Computed values

Neutral hydrogen at an interstitial site in Fr2CdSe2 (francium cadmium selenide) in Ibam (30-atom cell) was studied in PBEsol, where its total magnetization of the cell equals 1 μB and its maximum atom-resolved spin moment equals 0.616 μB.

Within r2SCAN, the Hf-Pd-Cu compound HfPd2Cu in P4/mmm is found to have a lattice constant a of 3.347 Å, a c-axis length of 5.584 Å, a mass per unit volume of 12.07 g cm⁻³, an average nearest-neighbor distance of 2.707 Å and a shortest interatomic distance of 2.665 Å.

Within PBEsol, potassium manganese trichloride in I4/mcm is found to have a lattice constant a of 6.848 Å and a c-axis length of 10.01 Å.

strontium hexafluorogermanate in R-3 was studied in HSE06, where its calculated largest energy gap near the Fermi level equals 8.708 eV and its calculated E_LUMO − E_HOMO equals 8.708 eV.

the Ti-Mn-Fe compound Ti2MnFe in P4/mmm was studied in PBEsol, where its average volume per atom equals 12.6 Å3/atom.

Within r²SCAN+rVV10, Ni5Ga4Al in P4/mmm is found to have a density of states within about 0.2 eV of the Fermi energy of 0.388 states/eV per atom.

Within r²SCAN+D3(BJ), the (110) ordered Ba0.25Sr0.75S surface in P4/mmm (15.2 Å film) is found to have an electron affinity of 1.83 eV.

Within rVV10, Cu2VS4 (copper vanadium sulfide) in P-42m is found to have a C33 of 29.17 GPa, a C44 of 3.18 GPa and a Poisson's ratio (Hill) of 0.327.